Calculated properties

crystal; space group; theory; result; measured
Cs6AuSbTe; P-6; HSE; computed min. direct gap 1.03 eV; -
chalcopyrite LiInSe2; I-42d, #122; HSE; "computed min. direct gap 2.58 eV; mass per unit volume 4.41 g/cm^3; energy relative to the most stable decomposition products -85 meV per atom"; "LiInSe2 (Pna21): band gap 2.83 eV (298 K); LiInSe2 (orthorhombic, Pna21): density 4.47 g/cm³"